Calculations on cubic perovskite SrSnO3 (+3% biaxial strain parallel to (111), zero out-of-plane strain) with DFT (r2SCAN) (remark: doubtful) yield a hole mass (harmonic mean over directions) of 1.176 m_e. With DFT (r2SCAN), we obtain for monoclinic SrZrSbPO8 (Cm, No. 8) (remark: doubtful) a hole mass (harmonic mean over directions) of 4.270 m_e. With r2SCAN+D3(BJ), we obtain for monoclinic ordered HgSe0.75S0.25 (Cm, No. 8) an onset of strong absorption (10 per μm) of 2.560 eV, a refractive index at 589 nm of 3.423, an extinction coefficient at 589 nm of 0.172, a refractive index at 193 nm of 1.151 and an extinction coefficient at 193 nm of 1.961. With DFT (LDA), we obtain for rhombohedral NaScTe2 (R-3m, No. 166) an onset of strong absorption (10 per μm) of 1.376 eV, a reflectance at 589 nm of 39.45 %, a refractive index at 589 nm of 3.117, an extinction coefficient at 589 nm of 1.908, a refractive index at 193 nm of 1.458 and an extinction coefficient at 193 nm of 2.033. With DFT (r2SCAN), we obtain for IrIn2BiO8 (Cmmm) a longest distance from In to its first shell of neighbours of 2.188 Å. Calculations on chalcopyrite ZnSiP2 (I-42d) (-2.4% biaxial strain in the (110) plane, other dimensions held) with optB86b-vdW yield a calculated band gap of 1.07 eV. As measured, unstrained ZnSiP2 (chalcopyrite, I-42d) has a band gap of 2.05 eV (single crystal, 298 K, approximate value). Calculations on cubic V3Ag (Pm-3m, No. 221) with DFT-PBEsol yield an energy of formation of 0.33 eV per atom. With DFT (r2SCAN), we obtain for Cr2GaC MAX phase (P63/mmc) (+1% uniaxial strain along [0001]) a volume of 11.0 Å³ per atom.